Co2B (space group I4/mcm), (321) surface | DFT-r2SCAN | surface energy per unit area 2.79 J/m^2
ErRh3Be2 (011) (space group Imma) | DFT-PBEsol | surface energy per unit area 2.10 J/m^2
Hf4MnOs2Ir (111) (space group P4/mmm), spin polarization neglected | DFT-r2SCAN | surface energy per unit area 2.90 J/m^2
ScFe4P2 (211) (space group P42/mnm) | DFT-r2SCAN | surface energy per unit area 1.62 J/m^2
Ca4SnSe4S (001) (space group C2/m) | DFT-r2SCAN | surface energy per unit area 0.36 J/m^2
Pb2O3 (dilead trioxide) (space group P21/c), (10-2) face | DFT-r2SCAN | surface energy per unit area 0.48 J/m^2
Y2Pd (331) (space group Fd-3m) | DFT-r2SCAN | surface energy per unit area 1.12 J/m^2
SrO2·8H2O (101) (space group P2/c) | DFT-r2SCAN (remark: may be polar) | surface energy per unit area 0.42 J/m^2
Sr4PtBO3N (112) (space group P4/nmm) | r2SCAN+rVV10 | surface energy per unit area 0.84 J/m^2
Sc8Ag4Ga3Sn (space group P4/mmm), (101) surface | DFT-r2SCAN | surface energy per unit area 1.20 J/m^2
BaLaAlOsSiO3 (001) (space group P4/nmm) | DFT-r2SCAN | surface energy per unit area 0.44 J/m^2
Sc5Ir4Ga (space group Cmmm), (100) surface | DFT-r2SCAN | surface energy per unit area 1.76 J/m^2